At the DFT-HSE06 level, Y_La in LaIr2Al3 (P6/mmm) (site fraction 1/6) shows an average DOS within approximately ±0.4 eV of the Fermi level of 0.347 states/eV per atom.

At the HSE06+D3 level, a 2D slab of TiSn2S6 (R-3) (1 layer thick) shows an average distance from each atom to its closest neighbor of 2.478 Å, a vertical distance between the top and bottom atoms of 2.859 Å and an a-axis lattice constant of 6.217 Å.

According to r2SCAN+SOC, the CaAg2S2(11-20) surface (P-3m1) (6.2 Å thick film) has a valence band maximum below the vacuum level of 4.91 eV.

At the DFT-PBEsol level, a neutral In vacancy in Mg3NiIn3Ge2 (P31m) (27-atom cell) shows an average DOS within approximately ±0.4 eV of the Fermi level of 0.324 states/eV per atom.

At the r2SCAN+D3(BJ) level, Hf3TiS2Se6 (C2) shows a directionally averaged hole effective mass (harmonic mean) of 0.274 mₑ.

According to DFT-r2SCAN, the MnFe7(100) surface (Cmmm) (6.9 Å thick film) has an average DOS within approximately ±0.2 eV of the Fermi level of 0.662 states/eV per atom, a degree of spin polarisation around EF of -52.89 % and a largest local magnetic moment (spin contribution) of 4.207 μB.

According to DFT-r2SCAN, the Co2PdNi2(10-11) surface (R-3m) (8.8 Å thick film) has a surface energy σ of 2.11 J/m².

According to DFT-HSE06, BaMgAl2Si (Imm2) has an average DOS within approximately ±0.4 eV of the Fermi level of 0.248 states/eV per atom.

According to DFT-HSE06, Sb_Po in La2PoH4 (R-3m) (site fraction 1/4) has an energy of substitution of 1.65 eV.

According to PET-OMAD-S (machine-learned potential), W2B3 (Imm2) has an E_f of -0.32 eV/atom.

At the MACE-MPA-0 (machine-learned potential) level, neutral Si_Ni in Rh4NiSi2 (R-3m) (28-site supercell, all Δμ = 0 relative to the elemental phases) shows an energy of formation of -1.47 eV.

At the HISS level, In3B2PAs4 (Imm2) (remark: doubtful) shows a theoretical smallest direct gap of 0.631 eV.

According to DFT-HSE06, SrLaIr (P3m1) has an average DOS within approximately ±0.4 eV of the Fermi level of 0.419 states/eV per atom.

At the MS0 level, the RbAuSeS2(010) surface (C2/c) (12.4 Å thick film) shows a valence band maximum below the vacuum level of 4.73 eV.

At the DFT-r2SCAN level, the (010) surface of Fe5Ir (Cmmm) (4.3 Å film) shows a surface energy σ of 2.66 J/m².

At the DFT-HSE06 level, neutral Ga_Au in Ca3Au2Ga7 (C2/m) (36-atom supercell) shows an average DOS within approximately ±0.4 eV of the Fermi level of 0.279 states/eV per atom.